Simulation summary

Formula; Symmetry; Method; Remark; Result
Co₂Ni; Immm; r2SCAN; -; "largest atomic moment 1.96 μB; magnetisation 1.59 T; size of the spin polarisation at Fermi level 75 %; lead of parallel spins over the best other order 142 meV per magnetic atom"
La₂FeAlO₆; R3̄; r2SCAN+U; -; "largest atomic moment 4.00 μB; magnetisation 0.00 T; lead of parallel spins over the best other order -12 meV per magnetic atom"
NiTi(PO₄)₂; P2₁/m; r2SCAN+U; -; "largest atomic moment 1.71 μB; magnetisation 0.00 T; lead of parallel spins over the best other order -4 meV per magnetic atom"
TiNb₃Al₈; P4/mmm; r2SCAN; the magnetic order is undecided; "largest atomic moment 0.38 μB; magnetisation 0.01 T; size of the spin polarisation at Fermi level 12 %; lead of parallel spins over the best other order 0.0 meV per magnetic atom"
Sc₆RuSn₂; P6̄2m; r2SCAN; -; "largest atomic moment 0.13 μB; magnetisation 0.06 T; size of the spin polarisation at Fermi level 33 %; lead of parallel spins over the best other order 4 meV per magnetic atom"
Mn2Co2NiRhSn2; R3m; r2SCAN; -; "largest atomic moment 3.73 μB; magnetisation 1.14 T; size of the spin polarisation at Fermi level 71 %; lead of parallel spins over the best other order 136 meV per magnetic atom"
FeB-type lanthanum monosilicide; -; r2SCAN; -; "largest atomic moment 0.08 μB; magnetisation 0.00 T; size of the spin polarisation at Fermi level 0.00 %; lead of parallel spins over the best other order -7 meV per magnetic atom"
Mg₂MnN₂; C2/m; r2SCAN+rVV10; -; "largest atomic moment 3.12 μB; magnetisation 0.00 T; lead of parallel spins over the best other order -152 meV per magnetic atom"